garnet Li3Nd3W2O12 / r2SCAN / mean electron effective mass 1.50 electron masses
LiAgBa2Br6 in P2_1/c / r²SCAN+rVV10 / mean electron effective mass 0.43 electron masses
aluminum fluoride oxide in P2_1/c / r2SCAN / mean electron effective mass 0.47 electron masses
RbGaVF6 in P312 / r²SCAN+U / mean electron effective mass 0.62 electron masses
Au2P7 in C2/m / r2SCAN / mean electron effective mass 0.60 electron masses
ZnCoCm2O6 in R-3 / r²SCAN+U / mean electron effective mass 2.00 electron masses
Rb2TeSe4 in C2/m / r²SCAN+rVV10 / mean electron effective mass 0.54 electron masses
RbSnS4 in P2_1/c / r²SCAN+rVV10 / mean electron effective mass 2.20 electron masses
RbSr2OsO5 in Immm / r2SCAN / mean electron effective mass 2.00 electron masses
C24H30Ho2O18P6 in P-1 / r²SCAN+rVV10 / mean electron effective mass 3.20 electron masses
W2O2(PO4)(P2O7) in P-1 / r²SCAN+U / mean electron effective mass 11.00 electron masses
Ca3LaP2N in Immm / r2SCAN / mean electron effective mass 0.38 electron masses
Ba4Nb2TeO12 in R3m / r2SCAN / mean electron effective mass 1.70 electron masses
CaHfO3 in P4/mbm / r2SCAN / mean electron effective mass 0.56 electron masses
iron(III) oxyfluoride in Pmmn / r²SCAN+U+rVV10 / mean electron effective mass 4.90 electron masses
C14H15NO4 in C2/c / r²SCAN+rVV10 / mean electron effective mass 3.60 electron masses
C26H30Cl2F2N4O2Pd in P-1 / r²SCAN+rVV10 / mean electron effective mass 12.00 electron masses
ThAu2P2 in P-3m1 / r2SCAN / mean electron effective mass 0.25 electron masses
PbIn2Br4 in C2/m / r²SCAN+rVV10 / mean electron effective mass 0.23 electron masses
La3AlTe6 in Cmc2_1 / r²SCAN+rVV10 / mean electron effective mass 0.66 electron masses
RbCuPtCl6 in P312 / r²SCAN+rVV10 / mean electron effective mass 7.00 electron masses
BaNbAsO6 in P312 / r2SCAN / mean electron effective mass 0.81 electron masses
ZnMnWO6 in P4_2nm / r²SCAN+U / mean electron effective mass 1.60 electron masses
ordered Sn0.5Ge0.5Se in P2_1/m / r²SCAN+rVV10 / mean electron effective mass 0.34 electron masses
Sr5Ag2O8 in I4/mmm / r2SCAN / mean electron effective mass 0.62 electron masses
CaAl2Te4 in P4/nbm / r²SCAN+rVV10 / mean electron effective mass 0.29 electron masses
SrAlO(BO3) in Pccn / r2SCAN / mean electron effective mass 0.52 electron masses
ZnMo2O4 in Fd-3m / r²SCAN+U / mean electron effective mass 0.52 electron masses
LiUI6 in C2 / r²SCAN+rVV10 / mean electron effective mass 11.00 electron masses
CsSb2F7 in C2/c / r2SCAN / mean electron effective mass 3.40 electron masses
C8H10Cl2MnN4O2 in C2/c / r²SCAN+rVV10 / mean electron effective mass 7.20 electron masses
Rb4PuF10 in P4/m / r2SCAN / mean electron effective mass 15.00 electron masses